PBE predicts that monoclinic AlIn2AsSb2 (space group Pm, No. 6) has a formation energy of -0.2 eV per atom. PBE0 predicts that trigonal yttrium scandium indium nitride (YScInN3) (space group P3m1, No. 156) has a calculated smallest direct gap of 3.927 eV. SevenNet-l3i5 (machine-learned potential) predicts that wurtzite magnesium telluride has a shear modulus (Hill average) of 10.85 GPa, a Young's modulus (Hill average) of 29.19 GPa, an elastic constant C11 of 45.98 GPa, an elastic constant C12 of 25.41 GPa, an elastic constant C13 of 22.68 GPa and an elastic constant C33 of 49.18 GPa. PBE+D3(BJ) gives fluorite-type Al2Cu (space group Fm-3m) (remark: without LO-TO splitting) a highest zone-center phonon of 294 cm⁻¹. PBEsol predicts that Bi2AuAlSe5 (space group P3m1) (remark: doubtful: it includes the strain energy of another functional's geometry) has a formation energy of -0.3 eV per atom. MACE-MPA-0 (machine-learned potential) gives monoclinic Pt2Pb3S4Se (space group Cm, No. 8) (remark: without LO-TO splitting) a highest zone-center phonon of 286 cm⁻¹. PBE predicts that tetragonal TiCoCu2 intermetallic (space group P4mm, No. 99) (biaxially strained by +1.5% in the (001) plane) has a density of states at the Fermi level of 0.506 states/eV per atom, a mean Fermi velocity of 3.286 10⁵ m/s and an energy relative to the unstrained cell of 3.792 meV/atom. HSE06@PBE predicts that monoclinic ordered Na0.5Li0.5AlO2 (space group C2/m, No. 12) (shear strain of +2.4% between the [001] and [010] directions) has a calculated band gap of 7.4 eV.